{"compound": "SnHgTl2Se4", "space_group": "I-42m, #121", "system": "temperature: 300, carriers: holes, doping: 19", "method": "strained cells' stresses (r2SCAN+rVV10)", "AMSET input longitudinal modulus [GPa]": 51}
{"compound": "AlCs6Sb3", "space_group": "P2_1/m, #11", "method": "r2SCAN+rVV10", "B_0 [GPa]": 15}
{"compound": "Fe4CaRbAs4", "space_group": "P4/mmm, #123", "method": "r2SCAN", "D_calc [g/cm3]": 5.23, "formation energy ΔE_cp relative to the most competing phases [meV/atom]": 6, "atomisation energy per atom [eV per atom]": 3.76, "DOS at E_F [per eV per atom]": 0.56}
{"compound": "Mg", "space_group": "Pm-3n, #223", "method": "r2SCAN", "formation energy [eV per atom]": 0.1}
{"compound": "Li7Pd2As3", "space_group": "P3m1", "method": "r2SCAN", "D_calc [g/cm3]": 4.84, "formation energy ΔE_cp relative to the most competing phases [meV/atom]": 23, "atomisation energy per atom [eV per atom]": 3.03, "DOS at E_F [per eV per atom]": 0.25}
{"compound": "delafossite CuBO2", "method": "r2SCAN", "D_calc [g/cm3]": 5.88, "formation energy ΔE_cp relative to the most competing phases [meV/atom]": 710, "atomisation energy per atom [eV per atom]": 5.06}
{"compound": "HfPt2O6", "space_group": "P-31m, #162", "method": "HSE06", "computed band gap [eV]": 3.3}
{"compound": "Ru2GdGe2", "space_group": "I4/mmm, #139", "method": "r2SCAN", "V/N [A^3/atom]": 18}
{"compound": "Pt7Gd", "space_group": "Fm-3m, #225", "method": "PBE", "maximum local moment m_max [μB]": 6.91, "volume magnetization μ_0M [T]": 0.61, "abs((N_↑ − N_↓)/(N_↑ + N_↓)) at E_F [%]": 1, "FM stabilisation energy against the most favourable competing order [meV per magnetic atom]": 2}
{"compound": "Ag2Cu3Ru2Gd12", "space_group": "Imm2, #44", "method": "r2SCAN", "formation energy [eV per atom]": -0.2}
{"compound": "Ag3Hf5B", "space_group": "P6_3/mcm, #193", "method": "r2SCAN+rVV10", "V/N [A^3/atom]": 18}
{"compound": "Co2CeB2N", "space_group": "I4/mmm, #139", "method": "r2SCAN", "D_calc [g/cm3]": 7.68, "formation energy ΔE_cp relative to the most competing phases [meV/atom]": 55, "atomisation energy per atom [eV per atom]": 5.84, "DOS at E_F [per eV per atom]": 0.49}
{"compound": "SnPbCs2", "space_group": "C2/c, #15", "method": "HSE06", "computed direct gap E_g^dir [eV]": 1.41}
{"compound": "Ni2CoTa", "space_group": "Amm2, #38", "method": "r2SCAN", "V/N [A^3/atom]": 12}
{"compound": "HgBaTl2I6", "space_group": "P2_1/m, #11", "method": "r2SCAN+rVV10", "D_calc [g/cm3]": 6.27, "formation energy ΔE_cp relative to the most competing phases [meV/atom]": 39, "atomisation energy per atom [eV per atom]": 2.63}
{"compound": "InPdCa", "space_group": "Pnma, #62", "method": "r2SCAN+rVV10", "D_calc [g/cm3]": 6.49, "formation energy ΔE_cp relative to the most competing phases [meV/atom]": -27, "atomisation energy per atom [eV per atom]": 3.86, "DOS at E_F [per eV per atom]": 0.43}
{"compound": "MgNa3H5", "space_group": "P4/mbm, #127", "method": "r2SCAN", "V/N [A^3/atom]": 13}
{"compound": "V2Co3RhGa2", "space_group": "P-4m2", "method": "PBE", "maximum local moment m_max [μB]": 1.14, "volume magnetization μ_0M [T]": 0.46, "abs((N_↑ − N_↓)/(N_↑ + N_↓)) at E_F [%]": 99, "FM stabilisation energy against the most favourable competing order [meV per magnetic atom]": 42}
{"compound": "LaO4N", "space_group": "Pmmn, #59", "method": "r2SCAN+D4", "D_calc [g/cm3]": 4.70}
{"compound": "AuCuTi", "space_group": "Imm2, #44", "method": "r2SCAN", "B_0 [GPa]": 158}
{"compound": "ZnNa2SiS4", "space_group": "Pc, #7", "method": "r2SCAN+rVV10", "formation energy [eV per atom]": -1.1}
{"compound": "V2CaO6", "space_group": "C2/m, #12", "method": "r2SCAN+rVV10", "V/N [A^3/atom]": 12}
{"compound": "TaGaO3", "space_group": "R-3, #148", "method": "r2SCAN", "computed band gap [eV]": 1.9}
{"compound": "CoK2Te2", "space_group": "Ibam, #72", "method": "r2SCAN", "V/N [A^3/atom]": 35}
{"compound": "Fe2CuNaS4", "space_group": "P-1, #2", "method": "r2SCAN", "computed direct gap E_g^dir [eV]": 0.98}
{"compound": "SnCo4Th", "space_group": "F-43m, #216", "method": "r2SCAN", "D_calc [g/cm3]": 10.24, "atomisation energy per atom [eV per atom]": 4.69, "DOS at E_F [per eV per atom]": 1.63}
{"compound": "Fe2As", "space_group": "P4/nmm", "method": "r2SCAN+rVV10", "D_calc [g/cm3]": 7.49, "atomisation energy per atom [eV per atom]": 4.35, "DOS at E_F [per eV per atom]": 0.444}
{"compound": "CaC2", "space_group": "I4/mmm, #139", "method": "r2SCAN+rVV10", "D_calc [g/cm3]": 2.26, "formation energy ΔE_cp relative to the most competing phases [meV/atom]": 109, "atomisation energy per atom [eV per atom]": 6.02, "experiment": "density 2.222 g/cm³"}
{"compound": "Ta6BP2", "space_group": "P-62m", "method": "r2SCAN", "V/N [A^3/atom]": 15}
{"compound": "PdNbP", "space_group": "Pnma, #62", "method": "r2SCAN", "V/N [A^3/atom]": 15}
{"compound": "VKF6", "space_group": "R-3, #148", "method": "r2SCAN+rVV10", "D_calc [g/cm3]": 3.19, "formation energy ΔE_cp relative to the most competing phases [meV/atom]": -115, "atomisation energy per atom [eV per atom]": 4.52}
{"compound": "V2MnO5", "space_group": "C2/c, #15", "method": "r2SCAN+U", "formation energy ΔE_cp relative to the most competing phases [meV/atom]": 32}